Simulation summary

Q: What does DFT (PBEsol) give for NbMoN$_{2}$(11-20) in P6$_{3}$/mmc (4.3 Å film)?
A: The E$_{vac}$ − E$_{F}$ is 3.86 eV.

Q: What does BEEF-vdW give for Mg$_{5}$Zn$_{4}$(100) in I4/mmm (8.7 Å film)?
A: The E$_{vac}$ − E$_{F}$ is 3.64 eV.

Q: What does r2SCAN meta-GGA give for AgCuAu$_{2}$Sn$_{2}$(010) in Cmme (13.3 Å film)?
A: The E$_{vac}$ − E$_{F}$ is 4.58 eV.

Task: estimate the DFT (PBEsol) result for Hf$_{2}$ZrTiN$_{4}$(11-20) in R-3m (6.3 Å film).
Answer: E$_{vac}$ − E$_{F}$ 3.25 eV

Q: What does N12 give for a Br-on-Se substitution in a sheet of CdPSe$_{2}$S (1 in 12) (remark: doubtful)?
A: The E$_{vac}$ − E$_{F}$ is 5.15 eV.

Task: estimate the HISS result for a film with its surfaces parallel to the (001) planes of ZrGe$_{3}$ (about 10 Å thick).
Answer: E$_{vac}$ − E$_{F}$ 4.33 eV

Task: estimate the DFT (PBEsol) result for Cu$_{2}$InSe$_{2}$S(010) in Cc (5.9 Å film).
Answer: E$_{vac}$ − E$_{F}$ 5.58 eV

Q: What does DFT (PBEsol) give for the (110) surface of Ti2Mo2Rh in I4/mmm (6.6 Å film)?
A: The E$_{vac}$ − E$_{F}$ is 4.51 eV.

Task: estimate the r2SCAN+SOC result for ordered Pt$_{3}$Ge$_{1.5}$Si$_{0.5}$(010) in Amm2 (7.0 Å film).
Answer: E$_{vac}$ − E$_{F}$ 4.95 eV

Task: estimate the vdW-DF2 result for RuIn$_{3}$(100) in Pnma (10.9 Å film).
Answer: E$_{vac}$ − E$_{F}$ 4.19 eV

Q: What does DFT (PBEsol) give for V$_{3}$Zn$_{3}$Al(0001) in P6$_{3}$/m (10.9 Å film)?
A: The E$_{vac}$ − E$_{F}$ is 4.54 eV.

Q: What does r2SCAN meta-GGA give for Nb$_{5}$Mn$_{4}$Ru(110) in P4/mmm (8.6 Å film) (remark: doubtful: the cells may be in different spin or electronic states, so their differences needn't come from the stated change)?
A: The E$_{vac}$ − E$_{F}$ is 4.53 eV.

Task: estimate the DFT-LDA result for the (110) surface of WRu2Si in P4/mmm (8.1 Å film).
Answer: E$_{vac}$ − E$_{F}$ 4.96 eV

Q: What does HSE06 hybrid DFT give for the (101) surface of Ca4SnP in P4/mmm (4.1 Å film)?
A: The E$_{vac}$ − E$_{F}$ is 2.22 eV.

Task: estimate the DFT (PBEsol) result for the (100) surface of LaNi2BiSb in P4/nmm (9.1 Å film).
Answer: E$_{vac}$ − E$_{F}$ 3.99 eV

Task: estimate the HSEsol result for the (110) surface of Zr5Zn in P4/mmm (4.5 Å film).
Answer: E$_{vac}$ − E$_{F}$ 4.07 eV

Task: estimate the HSE06 hybrid DFT result for the (101) surface of VPt in P4/mmm (11.0 Å film).
Answer: E$_{vac}$ − E$_{F}$ 5.00 eV

Q: What does HSE06 hybrid DFT give for VSiSb(100) in P4/nmm (8.8 Å film)?
A: The E$_{vac}$ − E$_{F}$ is 4.23 eV.

Q: What does r2SCAN meta-GGA give for ordered Hf$_{0.5}$Ti$_{1.5}$Ga(010) in Pmc2$_{1}$ (8.3 Å film)?
A: The E$_{vac}$ − E$_{F}$ is 4.28 eV.

Task: estimate the r2SCAN meta-GGA result for ZrTi$_{2}$C$_{3}$(110) in I4/mmm (8.9 Å film).
Answer: E$_{vac}$ − E$_{F}$ 4.13 eV

Q: What does r2SCAN meta-GGA give for Ta$_{5}$Pt(010) in Cmmm (13.5 Å film)?
A: The E$_{vac}$ − E$_{F}$ is 4.64 eV.

Q: What does HSE06 hybrid DFT give for CoNi$_{2}$Cu(11-20) in R-3m (6.2 Å film)?
A: The E$_{vac}$ − E$_{F}$ is 4.21 eV.

Q: What does r2SCAN meta-GGA give for BaSrMgIn(110) in F-43m (11.7 Å film)?
A: The E$_{vac}$ − E$_{F}$ is 2.29 eV.

Q: What does r2SCAN meta-GGA give for a film with its surfaces parallel to the (11-20) planes of Ca$_{2}$LaAg$_{2}$Ge$_{2}$ (about 11 Å thick (on the ordered crystal's own axes), with Li for the outermost Ag)?
A: The E$_{vac}$ − E$_{F}$ is 2.89 eV.